Simulation summary

intermetallic Ag6In2Sn in P-1, triclinic
functional: DFT-r2SCAN
calculated band gap Eg: 0.00 eV

NaV5Se8 (sodium vanadium selenide) in Cm, monoclinic
functional: DFT-HSE06
calculated band gap Eg: 0.88 eV

NbPd2Te3 (niobium palladium telluride) in P2_1/m, monoclinic
functional: r²SCAN+rVV10
free-carrier plasma energy without interband screening: 2.36 eV
smallest eigenvalue of the unscreened plasma frequency tensor: 1.10 eV
lowest bulk plasmon energy: 16.74 eV
percentage of solar radiation absorbed by an opaque slab: 55 %
visible transmittance T_vis at a film thickness of 10 nm: 28 %
bandwidth of hyperbolic dispersion: 0.00 eV

intermetallic YMg5Au2 in Immm, orthorhombic
functional: DFT-r2SCAN
shear modulus μ: 23.5 GPa
Young's modulus of elasticity: 62.3 GPa
Poisson coefficient: 0.33
theoretical density: 5.77 g/cm³
bulk modulus: 58.6 GPa
universal anisotropy: 4.1

C14H12N4 in P-1, triclinic
functional: r²SCAN+rVV10 shifted to the HSE06 gap
refractive index in the long-wavelength limit: 1.83
high-frequency dielectric constant ε∞: 3.36
n(589 nm): 1.90
birefringence Δn at long wavelengths: 0.332
birefringence at a wavelength of 589 nm: 0.379
Abbe value: 15

BaAlIrO6 in P312
functional: DFT-r2SCAN
VB1–VB2 splitting in the spin channel of the VBM: 0.33 eV

intermetallic Zr2Zn2Ga in P4/mbm, tetragonal
functional: DFT-r2SCAN
ε2^inter(3 eV): 13
ε2^inter(5 eV): 12

Zn2FeNpO6 (zinc iron neptunium oxide) in P-1, triclinic
functional: r²SCAN+U
Nv at 300 K: 1.8e+20 cm⁻³
VB1–VB2 splitting in the spin channel of the VBM: 1.78 eV
magnitude of the VBM offset between spin channels: 0.91 eV

LaHfNi2Al4 in Amm2
functional: DFT-r2SCAN
density of electronic states at εF: 0.40 per eV per atom

Y6P2TeS3 in C2/m, monoclinic
functional: DFT-r2SCAN
centroid of the occupied Te 5p PDOS (EF = 0): -4.42 eV
sulfur 3p occupation number per atom: 4.7
centroid of the occupied S 3p PDOS (EF = 0): -5.30 eV

intermetallic Sr3In2Sn3 in Cmcm, orthorhombic, Sn-119 Mossbauer data
functional: DFT-r2SCAN
mean IS (vs. CaSnO3 or SnO2): 2.13 mm/s

LuMnPO in Pmc2_1, orthorhombic
functional: DFT-HSE06
calculated direct gap Eg^dir: 0.43 eV

Ga3Te3I in Pnma
functional: r²SCAN+rVV10 shifted to the HSE06 gap
refractive index in the long-wavelength limit: 2.77
high-frequency dielectric constant ε∞: 7.65
n(589 nm): 3.09
birefringence Δn at long wavelengths: 0.070
birefringence at a wavelength of 589 nm: 0.099
E_onset (direct absorption, α = 1/μm): 2.33 eV

intermetallic Mg3In2Sn6 in P-1, triclinic
functional: DFT-r2SCAN
Fermi-level DOS projected onto In 5s orbitals (per eV per In atom): 0.15
Fermi-level DOS projected onto In 5p orbitals (per eV per In atom): 0.34
Fermi-level DOS projected onto Sn 5s orbitals (per eV per Sn atom): 0.085
Fermi-level DOS projected onto Sn 5p orbitals (per eV per Sn atom): 0.43

Na3CeMn2Se6 in C2/m
functional: DFT-r2SCAN
average Bader charge of Na: 0.85 e
average Bader charge of Ce: 1.86 e
average Bader charge of Mn: 1.21 e
average Bader charge of Se: -1.14 e

Ba5Ga4Se10 in Fmm2
functional: r²SCAN+rVV10 shifted to the HSE06 gap
real part of the refractive index for E ∥ a at 589 nm: 2.65
refractive index for 589 nm light polarised parallel to the b-axis: 2.68
nc(589 nm): 2.63